DFT-r2SCAN gives Zn substituting for Al near the a-Al₂O₃/a-InGaZn₄O₇ interface (within a-InGaZn₄O₇, 0.4 Å beyond interface 1, first shell of 5 O) (remark: one site in one model; the glass itself may hold the carrier; the same calculation in HSE06 missed its lab check) a transition level above valence band of amorphous InGaZn4O7 (0/-1) of 0.05 eV.
HISS gives an O vacancy with added NH near the interface of amorphous HfO₂ on amorphous InGaZn₄O₇ (distance from interface 1 into the amorphous HfO₂: 0.2 Å) (remark: one site in one model; the passivant doesn't stay bonded at the defect; includes a wider rearrangement of the stack; the same calculation in HSE06 missed its lab check) a transition level above valence band of amorphous InGaZn4O7 (+4/+3) of 1.45 eV.